Formula	System	Method	Remark	Xe 3d5/2 binding energy (referenced to the Fermi level, calibrated to one measured line) [eV]
O(2×2)/Ru(0001) surface with hcp-site O at 1/4 ML coverage	Xe atom (bonded to Ru of the surface) of reacted XeF2 (split into Xe (on Ru) and 2 × F (on Ru)), at a coverage of 0.99/nm²	r²SCAN ΔSCF on r²SCAN+rVV10 geometries	its lab check passed, but had no case like this; other products may be lower	669.95